First-principles data

[RPBE on rescaled rev-vdW-DF2 geometries] interstitially dissolved Cl in the subsurface region of CoSi(100) terminated by Co and Si, 1.3 chlorine atoms per nm², in the most stable of the sites lying 2.15 to 4.3 Å under the surface (remark: the same calculation in rev-vdW-DF2 missed its lab check on pure metals; metastable, as a structure with a displaced host atom lies over 1 eV lower): energy relative to Cl on the surface = 9.64 eV